{"compound": "ordered Mg0.4Cd0.6S0.6Te0.4", "space_group": "R3m", "system": "(11-20)-oriented surface, d_slab = 4.3 Å", "method": "r²SCAN+D3(BJ)", "ionisation energy [eV]": 6.1}
{"compound": "Zn2GaMg", "space_group": "P-1", "method": "HISS", "calculated E_g [eV]": 0.0}
{"compound": "Mn2Co5RhAl8", "space_group": "I4/mmm", "method": "MACE-MPA-0 (machine-learned potential)", "incompressibility [GPa]": 151}
{"compound": "Zr3RhPd2Al3", "space_group": "P-62m", "system": "(10-10)-oriented surface, d_slab = 18.5 Å", "method": "r²SCAN+rVV10", "density of electronic states g(E) within roughly 0.2 eV on either side of the Fermi level [states/eV per atom]": 0.655}
{"compound": "Na2Cu2CrTe4", "space_group": "C2/m", "system": "(010)-oriented surface, d_slab = 5.9 Å", "method": "LDA", "magnetization M [μB/atom]": 0.4}
{"compound": "Gd2Ti2O7", "space_group": "Fd-3m", "system": "Hf substituting for Ti, 1 in 8", "method": "r²SCAN", "total spin moment per cell [μ_B]": 56, "maximum site-projected spin moment [μ_B]": 6.903}
{"compound": "Cr5Al", "space_group": "Cmmm", "system": "(100) surface, 8.2 Å film", "method": "r²SCAN", "remark": "doubtful", "WF [eV]": 4.6}
{"compound": "TiPdNiAl", "space_group": "F-43m", "system": "(110)-oriented surface, d_slab = 12.8 Å", "method": "HSE", "density of electronic states g(E) within roughly 0.2 eV on either side of the Fermi level [states/eV per atom]": 0.493}
{"compound": "Zr3Fe", "space_group": "P4/mmm", "method": "GGA-PBEsol", "single-crystal elastic constant C12 [GPa]": 72.90, "single-crystal elastic constant C13 [GPa]": 80.37, "single-crystal elastic constant C33 [GPa]": 165.1, "single-crystal elastic constant C44 [GPa]": 34.97, "maximum site-projected spin moment [μ_B]": 0.688, "Voigt-Reuss-Hill Poisson ratio ν_VRH": 0.340}
{"compound": "Hf5C4N", "space_group": "C2/m", "system": "(100) surface, 18.7 Å film", "method": "GGA-PBEsol", "calculated E_g [eV]": 0.0}
{"compound": "SrBiO3", "system": "(11-20) film, about 12 Å thick (on the ordered crystal's own axes), with Se for the outermost O", "method": "HISS", "calculated E_g [eV]": 1.8}
{"compound": "ordered Mg0.5Zn0.5O", "space_group": "I41/amd", "system": "(001)-oriented surface, d_slab = 10.6 Å", "method": "HSEsol", "ionisation energy [eV]": 5.5}
{"compound": "Nb8Sn", "space_group": "I4/mmm", "system": "(100)-oriented surface, d_slab = 9.8 Å", "method": "r²SCAN+SOC", "specific surface energy [J/m^2]": 2.6}
{"compound": "AgCu4Zn5", "space_group": "P4/mmm", "system": "(110)-oriented surface, d_slab = 8.1 Å", "method": "LDA", "remark": "doubtful", "density of electronic states g(E) within roughly 0.2 eV on either side of the Fermi level [states/eV per atom]": 0.263}
{"compound": "Fe3Pt4Ni2", "space_group": "C2/m", "system": "(100) surface, 3.9 Å film", "method": "r²SCAN", "specific surface energy [J/m^2]": 2.1}
{"compound": "NbCl2BrI", "space_group": "Immm", "method": "r²SCAN+D3(BJ)", "calculated largest energy gap near the Fermi level [eV]": 1.244, "calculated energy gap between occupied and unoccupied states [eV]": 1.244}
{"compound": "Ga3AlSiO8", "space_group": "Cm", "system": "P_O defect (site 6 of 8), substitution level 1/16", "method": "r²SCAN", "total spin moment per cell [μ_B]": 1, "maximum site-projected spin moment [μ_B]": 0.433}
{"compound": "AlB3PAs3", "space_group": "Pm", "method": "GGA-PBEsol", "density of electronic states g(E) within roughly 0.4 eV on either side of the Fermi level [states/eV per atom]": 0.065}
{"compound": "SnBiSbTe4", "system": "neutral Te_Sb defect in a sheet, 28-atom simulation cell", "method": "HISS", "remark": "doubtful", "total spin moment per cell [μ_B]": 1, "maximum site-projected spin moment [μ_B]": 0.342}
{"compound": "ordered CdSiP0.5As1.5", "space_group": "C2", "system": "Ge_P defect, substitution level 1/4", "method": "PET-OMat-S+D3(BJ) (machine-learned potential)", "substitutional energy [eV]": 1.1}
{"compound": "Ag2Al", "space_group": "C2/c", "system": "(001) surface, 11.5 Å film", "method": "r²SCAN", "specific surface energy [J/m^2]": 0.9}
{"compound": "Hf6SiBi2", "space_group": "P31m", "system": "neutral V_Bi defect, 27 atoms per supercell, pure elements as reference", "method": "BLYP", "remark": "doubtful: it includes the strain energy of another functional's geometry", "formation energy E_f [eV]": 1.7}
{"compound": "Ru2Ir2CuAl3", "space_group": "R-3m", "system": "(10-10)-oriented surface, d_slab = 3.6 Å", "method": "HSE", "remark": "doubtful: it includes the strain energy of another functional's geometry", "specific surface energy [J/m^2]": 2.7}
{"compound": "ScHfTaO6", "space_group": "P42nm", "system": "neutral V_Hf defect, 36 atoms per supercell, pure elements as reference", "method": "r²SCAN+D3(BJ)", "remark": "doubtful: it includes the strain energy of another functional's geometry", "formation energy E_f [eV]": 17.9}
{"compound": "RuIr4", "space_group": "I4/m", "system": "(110)-oriented surface, d_slab = 12.8 Å", "method": "GGA-PBEsol", "WF [eV]": 5.1}
{"compound": "ordered In0.25Al0.75P0.5As0.5", "space_group": "P3m1", "method": "GGA-PBEsol", "calculated largest energy gap near the Fermi level [eV]": 1.438, "calculated energy gap between occupied and unoccupied states [eV]": 1.438}
{"compound": "ordered Ge0.25Si0.75", "space_group": "I-42d", "system": "(110)-oriented surface, 15.5-Å-thick slab passivated with hydrogen", "method": "HSE", "calculated smallest direct gap [eV]": 1.436}
{"compound": "Ga2SiSe", "space_group": "I-42d", "system": "(110)-oriented surface, d_slab = 10.0 Å", "method": "LDA", "calculated smallest direct gap [eV]": 0.806}
{"compound": "spinel CdCr2S4", "space_group": "Fd-3m", "system": "P_S defect, dopant: P, 12.5%", "method": "GGA-PBEsol", "total spin moment per cell [μ_B]": 11, "maximum site-projected spin moment [μ_B]": 2.845}
{"compound": "NbCo", "space_group": "P2/m", "method": "r²SCAN", "density of electronic states g(E) within roughly 0.4 eV on either side of the Fermi level [states/eV per atom]": 1.068}
{"compound": "TlMnSbI6", "space_group": "P312", "system": "(11-20)-oriented surface, d_slab = 11.3 Å", "method": "HISS", "electron affinity χ [eV]": 3.9}
{"compound": "FePt2Au", "space_group": "R-3m", "system": "(11-20)-oriented surface, d_slab = 8.3 Å", "method": "r²SCAN", "specific surface energy [J/m^2]": 1.8}